PET-OMat-S (machine-learned potential) gives Al2AsInSb2 [P3m1, trigonal] a formation energy from the elements of -0.2 eV/atom.
PBEsol predicts that CuIn2 [Fm-3m, cubic] (at 20 GPa) has a DOS near EF (about ±0.2 eV) of 0.261 states/eV per atom and a Fermi-surface average of vF of 13.47 10⁵ m/s.
PET-OMat-S (machine-learned potential) gives CdGeP2Sb4 [P-6m2, hexagonal] (at 3 GPa) a volume per atom of 23 A^3/atom.
PBE gives AlN4Sc2Y [Cm, monoclinic] an electron effective mass m* of 0.28 m_e.
PBE predicts that Mo2W [Fmmm, orthorhombic] (uniaxially strained by +1.5% along [001]) has a DOS near EF (about ±0.2 eV) of 0.571 states/eV per atom and a Fermi-surface average of vF of 7.369 10⁵ m/s.
PET-MAD-S 1.6+D3(BJ) (machine-learned potential) predicts that Ga5P3Sb2 [R3m, rhombohedral] has a formation energy from the elements of -0.3 eV/atom.
PBE gives rubidium iodide [Fm-3m, cubic] (in the unit cell of KI) an electron effective mass m* of 0.32 m_e. Experimentally, unstrained RbI (Fm-3m) has an electron mass of 0.72 m_e (polaron mass, cyclotron resonance).
PBEsol predicts that Li2NbO6Ta [C2/m, monoclinic] has a volume per atom of 12 A^3/atom.
PBE predicts that ClFPb [P63/mmc, hexagonal] has a lattice constant a of 4.257 Å, a c-axis length of 8.388 Å, a mass density of 6.601 g/cm3, a nearest-neighbor distance averaged over all atoms of 2.716 Å, a distance from lead to the closest atom in its first coordination shell of 2.458 Å and a longest Pb–X distance (X = first-shell neighbor) of 2.458 Å. In experiments on ClFPb (matlockite, P4/nmm), the density is 7.12 g/cm³ (microbalance).
r2SCAN gives PbTe2Zn [P-4m2, tetragonal] an electron effective mass m* of 0.24 m_e.
PBE0@PBE gives Hf2O9Sr3Zr [P4/mmm, tetragonal] (biaxial ε∥ = +1.5%, (001) plane) a theoretical VBM–CBM gap of 6.0 eV.
r2SCAN gives a 2D sheet of vanadium disulfide (in-plane uniaxial ε = +1.5%, ⊥ shortest lattice translation) a theoretical VBM–CBM gap of 0.0 eV.